Simulation summary

formula, space group, system, functional, remark, result, measured
monoclinic CuSnSbSe3, "P2_1/m, no. 11", -, HSE06+SOC, -, "σ/τ (undoped, best-conducting axis, 300 K) 1.9e-05 ×10¹⁸ per Ω m s; σ/τ (undoped, best-conducting axis, 600 K) 0.034 ×10¹⁸ per Ω m s; σ/τ (undoped, best-conducting axis, 900 K) 0.54 ×10¹⁸ per Ω m s; second-largest principal value of intrinsic σ/τ at 300 K 1.7e-05 ×10¹⁸ per Ω m s; second-largest principal value of intrinsic σ/τ at 600 K 0.031 ×10¹⁸ per Ω m s; second-largest principal value of intrinsic σ/τ at 900 K 0.44 ×10¹⁸ per Ω m s", -
monoclinic CsCrP2S7, "C2, no. 5", -, r2SCAN and HSE06, signs depend on the cell's orientation, piezoelectric stress coefficient e14 -0.05 C/m2; piezoelectric stress coefficient e16 0.06 C/m2; piezoelectric stress coefficient e21 -0.06 C/m2; piezoelectric stress coefficient e22 0.07 C/m2; piezoelectric stress coefficient e23 0.04 C/m2; piezoelectric stress coefficient e25 -0.18 C/m2, -
RbSH, P21/m, -, r2SCAN and r2SCAN+rVV10, -, frequency of the highest polar LO mode 2644 cm^-1, -
orthorhombic SrGaAs, "Pnma, no. 62", -, HSE06+SOC, -, intrinsic carrier concentration at 300 K 2.1e+19 per cm³; intrinsic carrier concentration at 600 K 4.7e+19 per cm³; intrinsic carrier concentration at 900 K 9.1e+19 per cm³, -
monoclinic LaPdScTe3, "P2_1/m, no. 11", holes, r2SCAN+SOC, "The undoped crystal's own electrons and holes change the coefficient by 10 μV/K or more up to 10²⁰ per cm³ at 300 K, up to 10²⁰ at 600 K and up to 10²⁰ at 900 K, and the second set's often at heavier doping and lower temperature too. Those values, of which some even have their sign reversed, hang on the overlap, and on giving electrons and holes the same relaxation time. r2SCAN can close a real gap. HSE06 gives these bands no gap", "S (900 K, doping 1e+18 cm⁻³) -25 μV K⁻¹; S (900 K, doping 1e+19 cm⁻³) -23 μV K⁻¹; S (900 K, doping 1e+20 cm⁻³) -1 μV K⁻¹; S (900 K, doping 1e+21 cm⁻³) 38 μV K⁻¹", -
pyrite-type platinum diarsenide, -, holes, r2SCAN+SOC, "The undoped crystal's own electrons and holes change the coefficient by 10 μV/K or more up to 10¹⁹ per cm³ at 600 K and up to 10¹⁹ at 900 K, and the second set's often at heavier doping and lower temperature too. Those values hang on the gap, and on giving electrons and holes the same relaxation time. r2SCAN usually makes a gap too narrow. HSE06 gives these bands a gap of 0.64 eV", "S (600 K, doping 1e+18 cm⁻³) 176 μV K⁻¹; S (600 K, doping 1e+19 cm⁻³) 406 μV K⁻¹; S (600 K, doping 1e+20 cm⁻³) 234 μV K⁻¹; S (600 K, doping 1e+21 cm⁻³) 89 μV K⁻¹", -
ZnBeO2, I-42d, electrons, HSE06+SOC, -, "S (600 K, doping 1e+18 cm⁻³) -463 μV K⁻¹; S (600 K, doping 1e+19 cm⁻³) -268 μV K⁻¹; S (600 K, doping 1e+20 cm⁻³) -103 μV K⁻¹", -
AlB2-type TaB2, P6/mmm, -, r2SCAN, -, bandgap calculated with spin–orbit coupling (SOC) 0.00 eV, "band gap 0 eV (metallic, no gap)"
chalcopyrite CuInS2, I-42d, -, r2SCAN+SOC, "The undoped crystal's own electrons and holes change the coefficient by 10 μV/K or more up to 10¹⁹ per cm³ at 600 K and up to 10²⁰ at 900 K, and the second set's often at heavier doping and lower temperature too. Those values, of which some even have their sign reversed, hang on the gap, and on giving electrons and holes the same relaxation time. r2SCAN usually makes a gap too narrow. HSE06 gives these bands a gap of 1.19 eV", "intrinsic σ/τ along the a axis at 300 K 0.0025 ×10¹⁸ per Ω m s; intrinsic σ/τ along the a axis at 600 K 0.19 ×10¹⁸ per Ω m s; intrinsic σ/τ along the a axis at 900 K 0.97 ×10¹⁸ per Ω m s; conductivity-to-relaxation-time ratio (undoped, c direction, 300 K) 0.0024 ×10¹⁸ per Ω m s; conductivity-to-relaxation-time ratio (undoped, c direction, 600 K) 0.18 ×10¹⁸ per Ω m s; conductivity-to-relaxation-time ratio (undoped, c direction, 900 K) 0.90 ×10¹⁸ per Ω m s", -
Nb4CoSi, P4/mcc, -, r2SCAN, -, ρ (I ∥ a) at 300 K 120 μΩ cm; ρ (I ∥ c) at 300 K 80 μΩ cm, -
orthorhombic NaGe3P3, "Pmc2_1, no. 26", -, r2SCAN+SOC, -, S_undoped(900 K) -358 μV K⁻¹, -
Cu2HgSiS4, I-42m, holes, HSE06+SOC, -, "S (900 K, doping 1e+18 cm⁻³) 786 μV K⁻¹; S (900 K, doping 1e+19 cm⁻³) 588 μV K⁻¹; S (900 K, doping 1e+20 cm⁻³) 391 μV K⁻¹; S (900 K, doping 1e+21 cm⁻³) 205 μV K⁻¹", -
1T-hafnium ditelluride, "P-3m1, no. 164", -, r2SCAN+SOC, "The undoped crystal's own electrons and holes change the coefficient by 10 μV/K or more up to 10²⁰ per cm³ at 300 K, up to 10²⁰ at 600 K and up to 10²¹ at 900 K, and the second set's often at heavier doping and lower temperature too. Those values, of which some even have their sign reversed, hang on the overlap, and on giving electrons and holes the same relaxation time. r2SCAN can close a real gap. HSE06 gives these bands no gap", intrinsic carrier concentration at 300 K 3.2e+20 per cm³; intrinsic carrier concentration at 600 K 3.7e+20 per cm³; intrinsic carrier concentration at 900 K 4.3e+20 per cm³, -
rhombohedral Ca2Pt3Si, "R-3m, no. 166", -, r2SCAN, -, Drude plasma frequency 5.0 eV; rms Fermi velocity √⟨v_F²⟩ 0.62 ×10⁶ m/s; total density of states at E_F (spin up + spin down) 0.44 per eV per atom; electron–phonon mass-enhancement parameter λ 0.47; transport e-ph coupling strength (λ_tr) 0.51; phonon energy at which the cumulative transport electron-phonon coupling reaches half its total 15 meV, -
hexagonal Zr2Fe12P7, "P-6, no. 174", -, r2SCAN, -, total magnetic moment per atom 0.00 Bohr magnetons per atom, -
trigonal WMo2Te2Se2S2, "P3m1, no. 156", -, r2SCAN+rVV10, has imaginary modes; without LO-TO splitting, highest-frequency Γ mode without LO–TO splitting 411 cm^-1, -